- Nb2PtPd [I4/mmm]: hybrid DFT (HSE06) (remark: without LO-TO splitting) highest optical phonon frequency at Γ 245 1/cm
- AgCuSe4SiZn [I-4]: HISS+SOC theoretical Eg 1.89 eV
- F6KRhSr [P312]: hybrid DFT (HSE06) formation energy -2.82 eV/atom
- CdP2Si [I-42d]: WC theoretical min. direct gap 1.256 eV; vs measured: smallest direct gap = 2.75 eV (chalcopyrite, 300 K, electroreflectance)
- La2NaO6Ta [P21/c]: BEEF-vdW volume per atom 14.4 Å³/atom
- In4S3 [R-3m]: DFT (r2SCAN) formation energy -0.50 eV/atom
- Ca2Ge3 [C2/m]: MS-B86bl density of states N(E) averaged over approximately EF ± 0.2 eV 0.512 states/eV per atom
- CaCu2SiS4 [I-42m], +1.6% uniaxial strain along [100]: DFT (PBEsol) volume per atom 19.1 Å³/atom
- Nb2Cu [P21/m], on the lattice of V2Cu: DFT (r2SCAN) (remark: without LO-TO splitting) highest optical phonon frequency at Γ 337 1/cm
- Ba2SSe2 [P-1]: DFT (r2SCAN) direction-averaged hole mass mh (harmonic mean) 1.196 m₀, G_VRH 15.26 GPa, polycrystalline Young's modulus (Hill) 40.43 GPa, highest phonon frequency at q = 0 for the cell used in the calculation 247.7 1/cm, Poisson's ratio νH in the Hill approximation 0.324, longitudinal wave speed cL in a polycrystal 3.552 km s⁻¹
- AlCLa3 [Pm-3m]: HISS volume per atom 28.7 Å³/atom
- Ba3In4O9 [R32]: PBEsol+D3 average electron effective mass 0.26 m₀